Computed values

DFT (r2SCAN) gives NiYC2 (space group Amm2) a mean atoms-in-molecules (AIM) charge on Y of 1.86 e, a mean atoms-in-molecules (AIM) charge on Ni of 0.08 e and a mean atoms-in-molecules (AIM) charge on C of -0.97 e.
r²SCAN+U predicts that VGaMgO4 (space group P4122) has a mean atoms-in-molecules (AIM) charge on Mg of 1.75 e, a mean atoms-in-molecules (AIM) charge on Ga of 1.93 e, a mean atoms-in-molecules (AIM) charge on V of 1.94 e and a mean atoms-in-molecules (AIM) charge on O of -1.41 e.
DFT (r2SCAN) predicts that InAgY (space group P63/mmc) has a mean atoms-in-molecules (AIM) charge on Y of 1.63 e, a mean atoms-in-molecules (AIM) charge on Ag of -1.02 e and a mean atoms-in-molecules (AIM) charge on In of -0.62 e.
DFT (r2SCAN) gives Zn9Ni3Sc (space group C2/m) a mean atoms-in-molecules (AIM) charge on Sc of 1.60 e, a mean atoms-in-molecules (AIM) charge on Ni of -0.45 e and a mean atoms-in-molecules (AIM) charge on Zn of -0.03 e.